{"compound": "tetragonal Mn₄CoSb₂", "space_group": "I4/mcm", "method": "r²SCAN", "net magnetization [μB/atom]": 2.30}
{"compound": "triclinic Hf₂ON₂", "space_group": "P1", "method": "r²SCAN+rVV10", "E_f [eV per atom]": -2.53}
{"compound": "tetragonal NaNi₂Si₂", "space_group": "I4/mmm", "system": "(001) slab, spin-paired calculation", "method": "r²SCAN", "surface energy σ [J m⁻²]": 0.91}
{"compound": "orthorhombic ScCoNi", "space_group": "Imma", "method": "r²SCAN", "highest magnetic moment on any atom [μB]": 1.44, "net magnetization [T]": 0.31, "absolute value of the spin polarization at EF [%]": 44, "energy of the lowest non-ferromagnetic order relative to the ferromagnetic state [meV per magnetic atom]": 15.6}
{"compound": "monoclinic Ca₂Hg₅Cd₅O₁₀(OH)₂Cl₂", "space_group": "P2₁/m", "method": "HSE06+D3", "E_f [eV per atom]": -1.17}
{"compound": "YBiMgSiO6", "space_group": "Pc", "method": "r²SCAN", "K0 [GPa]": 179}
{"compound": "tetragonal SrCa₂SiO₅", "space_group": "I4/mcm", "method": "GGA-PBEsol", "shear modulus G [GPa]": 66, "Young's modulus of elasticity [GPa]": 163}
{"compound": "Bi2TeS2", "space_group": "R-3m", "method": "rev-vdW-DF2", "E_f [eV per atom]": -0.34}
{"compound": "orthorhombic Li₂SiSe₂S", "space_group": "Cmc2₁", "method": "r²SCAN", "interband spacing to the next-higher band at the electron band edge [eV]": 0.43, "minimum splitting between the top two valence bands near the VBM [eV]": 0.00, "effective hole mass mh* along the direction of smallest mass [m_0]": 0.61, "highest hole effective mass in any crystal direction [m_0]": 2.99, "energy separation between the VBM and the opposite-spin valence band edge [eV]": 0.00, "VB1–VB2 splitting at the VBM [eV]": 0.02}
{"compound": "rhombohedral Sr₃Zn₂As₂S₂", "space_group": "R3̄m", "system": "neutral S-site vacancy, S-rich regime", "method": "r²SCAN+rVV10", "defect formation enthalpy ΔHf [eV]": 5.40}
{"compound": "monoclinic Gd₈CuGa₇O₂₄", "space_group": "P2₁/c", "method": "r²SCAN", "remark": "the magnetic order is undecided", "net magnetization [μB/atom]": 0.65}
{"compound": "B20 ruthenium monosilicide", "system": "H at an interstitial site", "method": "r²SCAN", "single-atom hydrogen binding energy in the host [eV]": -0.90, "excess volume of the cell with one added H atom over the pristine cell [Å^3]": 3.0, "net cell magnetic moment change ΔM for one added H atom [μB]": 1}
{"compound": "orthorhombic BaNiO₂", "space_group": "Cmcm", "system": "(111) slab, spin-paired calculation", "method": "r²SCAN+rVV10", "surface energy σ [J m⁻²]": 0.92}
{"compound": "tetragonal Ni₈GaAl", "space_group": "P4/mmm", "method": "r²SCAN", "shear modulus G [GPa]": 98, "Young's modulus of elasticity [GPa]": 254}
{"compound": "rhombohedral HgSn₁₃Se₂₆", "space_group": "R3̄", "method": "r²SCAN+rVV10", "K0 [GPa]": 32}
{"compound": "orthorhombic ZnBeSe₂", "space_group": "Pna2₁", "method": "r²SCAN+rVV10", "V/N [Å^3/atom]": 19.6}
{"compound": "tetragonal Cd₁₄SnTe₁₆", "space_group": "I4̄2m", "system": "(101) slab", "method": "r²SCAN+rVV10", "remark": "may be polar", "surface energy σ [J m⁻²]": 0.44}
{"compound": "orthorhombic lead hafnate", "space_group": "Pnma", "method": "GGA-PBEsol", "net magnetization [μB/atom]": 0.00}
{"compound": "monoclinic RbCa₂Mo₂O₈(OH)·H₂O", "space_group": "Cm", "method": "HSE", "calculated lowest direct bandgap [eV]": 6.06, "calculated E_gap with SO coupling [eV]": 6.03, "crystallographic density Dx [g/cc]": 3.24, "E_compound − E_competing phases [meV atom⁻¹]": -4}
{"compound": "YNiIn2", "space_group": "Cmcm", "system": "(135) surface", "method": "RPBE", "remark": "on (135), next to Ni and Y", "DFT-RPBE energy of side-by-side CH₄ dissociation products [eV]": 0.36}
{"compound": "monoclinic gallium arsenate", "space_group": "P2/c", "method": "HSE", "calculated band gap [eV]": 3.74}
{"compound": "hexagonal thallium(I) orthovanadate", "space_group": "P6₃", "method": "the study of doping limits (r²SCAN, against HSE06's band edges)", "p-type pinning energy relative to the VBM [eV]": 0.52}
{"compound": "Ba3W2O9", "space_group": "R-3c", "method": "r²SCAN", "depth of the electron polaron state below the conduction band minimum [eV]": 1.97, "self-trapping energy of the electron polaron [eV]": 0.74}
{"compound": "monoclinic Ca₃LaFe₈As₈", "space_group": "C2/m", "system": "(111) slab", "method": "r²SCAN", "surface energy σ [J m⁻²]": 0.73}